DFT results

At the HSE level, N on O's site next to N on O's site in α-quartz SiO2 (space group P3221) (charge -1, spin 1/2, about C1 symmetry, nucleus: N with 2 Si at 1.63 to 1.64 Å, part of the defect, 2.68 Å from the atom with the most spin) (remark: HSE06, which gave the structure, may spread the hole too far) shows a N_p↑ − N_p↓ in the atom's PAW sphere of 0.247 electrons.